Computed values

Q: What does r²SCAN+rVV10 give for the reaction H(g) + Cl* → HCl(g) (abstraction by a radical) at a surface Si atom on otherwise H-covered (0001) surface of 4H-SiC (neighbouring Si site occupied by H, cell area 0.98 nm²)?
A: The change in activation energy on including ZPE, with the adsorbed state as the initial state is 0.04 eV, the zero-point energy correction to the transition-state energy relative to the separated reactants is 0.05 eV, the zero-point vibrational contribution to ΔE_ads in the pre-reaction state is 0.01 eV and the change in zero-point energy from the separated reactants to the separated products is 0.13 eV.

Task: estimate the HSE06 on r²SCAN geometries result for an In atom (bonded to 6 O; to 5 O without the defect; 2.74 Å from the defect) at an O vacancy with two H 2.2 and 4.7 Å away (charge +2; as one H on metal and a hydroxyl; the missing O was bonded to 2 In, 1 Ga and 1 Zn; the metals nearest to the vacant site are Zn at 2.0 Å, Ga at 2.1 Å, In at 2.5 Å, In at 2.9 Å and Ga at 3.2 Å) in amorphous In-Ga-Zn oxide (In:Ga:Zn = 1:2:1) (remark: such values missed their lab check, which had only other elements; a learned potential made the glass).
Answer: ¹¹⁵In quadrupolar coupling constant C_Q -249 MHz

Task: estimate the DFT-PBEsol result for the Nb_3 cluster on W(110) with a 1/2 ML (2×1) O overlayer in threefold hollows (putative ground state, reactive adsorption included) (remark: the same calculation in r2SCAN+rVV10 missed its lab check; it reacts with the surface, and a lower structure may well be missing; the program warned about an electronic state).
Answer: E_bind per atom, free-atom reference (positive = stable) 7.50 eV

Q: What does r²SCAN+rVV10 give for a 8-cation-layer (11-20) free-standing slab of La2O3 in the hexagonal P-3m1 phase (indexed with a = 3.9 Å, b = 3.9 Å, c = 6.1 Å, coverage of 4 H2O per 41 Å² on each surface) (remark: not checked against measurements; some molecules are loosely bound and turn easily; sensitive to the arrangement of H)?
A: The avg. O bond length (O CN = 3, lower-E_vac side) is 2.28 Å, the mean Bader charge on O atoms coordinated by 3 cations on the lower-vacuum-level face is -1.32 e, the average bond length of 1-fold cation-coordinated OH at the termination with the lower vacuum level is 2.50 Å, the ⟨q_Bader⟩ for OH coordinated by 1 cation on the lower-E_vac surface is -0.73 e, the avg. bond length of OH bound to 2 cations (lower-E_vac face) is 2.52 Å and the average partial charge (Bader) on OH attached to 2 cations on the face where the vacuum level is lower is -0.74 e.

Task: estimate the transition-state theory on HSE06-D3(BJ)//r²SCAN+rVV10 result for the reaction OH* + tBuOH → OtBu* + H2O (surface group's replacement) on hydroxylated α-cristobalite SiO2(101) (single silanols, 4.9 OH/nm²) (simulation box cross-sectional area: 1.63 nm2) (remark: not checked against measurements).
Answer: base-10 log of the elementary-step rate constant, in s⁻¹, from the adsorbed initial state at 100 °C -7.5, base-10 log of the elementary-step rate constant, in s⁻¹, from the adsorbed initial state at 200 °C -3.2, base-10 log of the elementary-step rate constant, in s⁻¹, from the adsorbed initial state at 300 °C -0.5 and base-10 log of the elementary-step rate constant, in s⁻¹, from the adsorbed initial state at 400 °C 1.5

Q: What does HSE06 on r²SCAN geometries give for an O atom (bonded to 3 In and 1 Ga; to 2 In and 2 Ga without the defect; 2.82 Å from the defect) at interstitial H (charge -1; as a hydroxyl; nearest metals Ga at 2.3 Å, In at 2.6 Å, In at 2.8 Å, Ga at 3.0 Å and In at 3.3 Å) in amorphous indium gallium oxide with an atomic In:Ga ratio of 3:1 (remark: such values missed their lab check; a learned potential made the glass; the structure isn't a minimum in HSE06; it may ionize in a larger cell; metals trap two of the electrons, and in HSE06 such forms are almost never as stable as charge +1; includes a lasting rearrangement of the glass)?
A: The NQCC C_Q for ¹⁷O is -3.61 MHz.

Q: What does HSE06 on r²SCAN geometries give for an O atom (bonded to 3 Zn; 2.98 Å from the defect) at an O vacancy holding one H (charge -1; as H on metal; the missing O was bonded to 1 Ga and 3 Zn; nearest metals Zn at 1.8 Å, Zn at 1.9 Å, Zn at 1.9 Å, Ga at 2.3 Å and Zn at 3.2 Å) in amorphous gallium zinc oxide with an atomic Ga:Zn ratio of 1:2 (remark: such values missed their lab check; a learned potential made the glass; metals trap two of the electrons, and in HSE06 such forms are almost never as stable as charge +1)?
A: The NQCC C_Q for ¹⁷O is 4.69 MHz.

Q: What does RPBE-D3//r²SCAN+rVV10 give for CoCp2 adsorbed on bare bixbyite In2O3(111) (coverage 0.56 × 10¹⁴ cm⁻², molecular state) (remark: not checked against measurements; a self-trapped state could be lower; the gap nearly closes, so it's sensitive to the cell and method)?
A: The adsorption energy, negative when adsorption is favourable is -1.69 eV.

Q: What does DFT (r2SCAN) give for a Zn atom (bonded to 4 O; 3.23 Å from the defect) at an O vacancy holding one H (charge -1; as H on metal; the missing O was bonded to 2 In and 1 Zn; nearest metals In at 1.7 Å, Zn at 1.8 Å, In at 2.6 Å, Zn at 2.8 Å and In at 3.0 Å) in amorphous indium zinc oxide with an atomic In:Zn ratio of 1:5 (remark: such values missed their lab check; a learned potential made the glass; it may ionize in a larger cell; metals trap two of the electrons, and in HSE06 such forms are almost never as stable as charge +1)?
A: The C_Q(⁶⁷Zn) is -21.9 MHz and the EFG tensor asymmetry is 0.72.

Task: estimate the DFT (r2SCAN) result for an H atom (neighbours Ga at 1.55 Å (which has 3 O); nearest O at 2.69 and 2.71 Å) at an O vacancy holding one H (charge 0; as H on metal; the missing O was bonded to 2 In and 1 Ga; nearest metals Ga at 2.0 Å, In at 2.3 Å, In at 2.9 Å, Ga at 3.0 Å and In at 3.5 Å) in a-InGaZnO4 (low density, 5.24 g/cc) (remark: a learned potential made the glass; it may ionize in a larger cell; this form is never the stable one in HSE06).
Answer: Ns↑ − Ns↓ in the atom's PAW sphere 0.002 electrons

Q: What does binary-encounter-Bethe (BEB) theory on G0W0 levels//ωB97X-D3(BJ) give for gaseous MnBr(CO)5 (name: bromopentacarbonylmanganese) (remark: not checked against measurements)?
A: The total electron ionization cross section at 10 eV is 0.351 Å², the total electron ionization cross section at 12 eV is 1.44 Å², the total electron ionization cross section at 15 eV is 3.02 Å², the total electron ionization cross section at 20 eV is 6.65 Å², the total electron ionization cross section at 30 eV is 13.5 Å² and the total electron ionization cross section at 50 eV is 19.9 Å².

Task: estimate the DD-RSH-CAM result for Se-site Cl in ordered Mg0.5Zn0.5Se [#115] (atomically ordered alloy) (remark: a charge may not be stable; a further charge may be stable; this method missed its lab check).
Answer: highest stable charge state 1 e and lower limit of the stable charge states -1 e

Q: What does r²SCAN+rVV10 give for the band of the bend of OH bonded to two Hf (the highest in wavenumber of 3 such; one mode per cell) at the reacting site after the step O-H* + HfBr4 → O-HfBr3* + HBr on OH-covered monoclinic HfO2(-111) (2.3 terminal OH nm⁻², 2.3 bridging OH nm⁻²) (computational cell 1.3 nm² in area) (remark: not checked against measurements; the product may have lower forms)?
A: The infrared band strength per cell for out-of-plane polarisation is 0.7 km/mol.

Task: estimate the rev-vdW-DF2 result for an ordered monolayer of the thiol C11H22S (R-SH → RS* + H*, R = undec-10-enyl, H* on a surface anion) on bare rutile TiO2(110) (5.23 molecules per nm², 2 per cell) (remark: not checked against measurements; sensitive to the slab's thickness; not every molecule is bonded to the surface; protons moved, so the layer isn't quite the equation's product).
Answer: energy of reaction per attached molecule starting from the unfunctionalised substrate and the gas (negative if downhill) -1.41 eV and energy change per unit area on reaction of the gas with the uncoated surface (negative if energy is released) -7.4 eV/nm²

Q: What does rev-vdW-DF2 give for the transition state for O diffusion into the stepped Ir(211) surface (the least strongly bound of 15.1 O/nm² adsorbed atoms (11 per cell), the others staying on the surface, on the path between its preferred site in the top 2.15 Å and its preferred site 2.15 to 4.3 Å below the surface)?
A: The largest atomic displacement in the host lattice caused by all the cell's oxygen atoms together is 1.08 Å and the E_strain of the host lattice (whole cell, due to all O atoms) is 6.47 eV.

Task: estimate the PBEsol ΔSCF on r²SCAN geometries result for an O atom (bonded to 1 C at 1.30 Å, 1 Ti at 2.08 Å and 1 Zr at 2.18 Å; bonded to the added C; 1.7 Å into the monoclinic ZrO2(010) from the electrode's outer plane) at interstitial C (1.3 Å outside the electrode's outer plane) in a stack of O-enriched TiN(001)/monoclinic ZrO2(010)/TiN(001) heterostructure (O excess of 5.5 nm⁻²) (remark: atoms' shifts narrowly missed their lab check; one small model of the interface; the shift's zero is unsure by a few tenths of an eV).
Answer: ΔEB(O 1s) with respect to the mean EB 3 to 5.5 Å from the metal in monoclinic ZrO2(010) without the defect 1.94 eV, initial-state part of the O 1s XPS chemical shift, measured from the mean line position 3–5.5 Å away from the metal in (010)-oriented monoclinic ZrO2 with the defect absent 1.63 eV and final-state binding-energy shift ΔE_final of O 1s w.r.t. the site average in pristine m-ZrO2(010) at a distance of 3 to 5.5 Å from the metal 0.31 eV

Q: What does hybrid DFT (HSE06) give for the complex formed by Ga-site Ti and Ga-site Ge in beta-gallia (charge +1, spin 1/2, on the Ga site with 4 O at a mean 1.84 Å and the Ga site with 6 O at a mean 2.00 Å, about C1 symmetry, nucleus: Ga with 4 O at 1.83 to 1.87 Å, 3.45 Å from the atom with the most spin) (remark: rough, as it's sensitive to the k-mesh; the isotropic part lacks core polarization)?
A: The A_iso(⁶⁹Ga) is 15.3 MHz and the ⁶⁹Ga anisotropic hyperfine parameter b (A∥ = a + 2b) is 0.74 MHz.

Q: What does optB88-vdW//rev-vdW-DF2 give for the reaction Ru(Me-amd)2(CO)2* → Ru(CH3NC(CH3)NCH2)(Me-amd)(CO)2* + H* on Al-terminated RuAl(100) precovered with 4.3 C2H5 per nm² (1.61 nm² cell, Me-amd: N,N'-dimethylacetamidinate) (remark: the same calculation in rev-vdW-DF2 missed its lab check on clean surfaces' barriers)?
A: The activation energy from the adsorbed reactant is 1.60 eV and the ETS relative to the gas-phase reactant is 0.32 eV.

Task: estimate the r²SCAN+rVV10 on r²SCAN geometries result for a single Y impurity in organosilicate low-k glass (SiCOH) with one methyl group for each three Si (total charge +1, sample mean over the set of cells) (remark: not checked against measurements; the glass is a bond-switching model; a lower path may be missing; a saddle is unconfirmed).
Answer: energy barrier to migrate 10 Å from the most stable site 3.50 eV

Task: estimate the DFT (r2SCAN) result for As on Ga's site next to Si on Ga's site in zinc-blende GaAs [F-43m] (charge +1, Cs symmetry, local vibrational mode: the 2nd highest of 3) (remark: the cell may be too small).
Answer: harm. freq. 375 1/cm, harmonic vibrational frequency (64-site supercell, single k-point) 381 1/cm and harmonic wavenumber for ²⁸Si → ³⁰Si isotopic substitution at the Si atom of the defect 365 1/cm

Task: estimate the RPBE + harmonic transition-state theory on rescaled r²SCAN geometries and vibrations result for F migration by the interstitial mechanism in Ni2Al3 [P-3m1] (in the fastest direction, within the (001) plane, under 1 bar of F2, as if the solution stayed dilute and no compound formed) (remark: not checked against measurements; the barrier within one plane is at rougher settings; one saddle of the network is mostly a move of host atoms, with an assumed prefactor; one hop wasn't confirmed by a DFT saddle, so a barrier may be higher; reaching this path from the most stable site may cost more; beyond the dilute limit, so only a formal value).
Answer: log₁₀[Φ/(atoms m⁻¹ s⁻¹)] at 100 °C 33.4, log₁₀[Φ/(atoms m⁻¹ s⁻¹)] at 400 °C 26.5 and log₁₀[Φ/(atoms m⁻¹ s⁻¹)] at 800 °C 23.4

Task: estimate the DFT (r2SCAN) result for the interface joining the (111) face of fcc iridium to the (010) face of FeB-type TiSi (layers listed bottom to top, 15:3 commensurate supercell, up to 1.3% strain, close-packed directions misaligned by 8° between successive crystals) (remark: this method missed its lab check; an idealized interface; it has moments that may be an artifact).
Answer: work of adhesion between bottom Ir and top TiSi 4.58 J/m2

Q: What does hybrid DFT (HSE06) give for Si-site Pd in zinc-blende Si0.5Ge0.5 (an ordered alloy, charge -1, spin 1/2, about C1 symmetry, nucleus: Si with 4 Ge at 2.39 to 2.41 Å, 3.91 Å from the atom with the most spin) (remark: not the lowest state that a search found; the ground state is unsure; sensitive to the k-mesh; rough, as it's sensitive to the k-mesh; the isotropic part lacks core polarization)?
A: The ²⁹Si Fermi contact term is -26.1 MHz and the ²⁹Si dipolar hyperfine coupling T (A∥ = a_iso + 2T) is -3.24 MHz.

Task: estimate the DFT-PBEsol result for non-polar orthorhombic (Pbcn) HfO2 with La on 6.25% of the cation sites and compensating vacancies on 1.56% of the O sites (clamped to the polar phase's (111) plane at +2% biaxial strain, in its own lowest orientation, one quasi-random Hf30La2O63 cell) (remark: not checked against measurements).
Answer: calculated bandgap (counting any defect levels) 3.55 eV